Simulation summary

| Compound | Symmetry | Case | Functional | Interatomic distance d_B–O from the defect B, averaged over 3 adjacent O atoms [Å] |
|---|---|---|---|---|
| α-quartz SiO2 | P3221 | B on Si's site next to a vacancy of O, charge 0, C1 symmetry | RPBE at r²SCAN's lattice | 1.379 |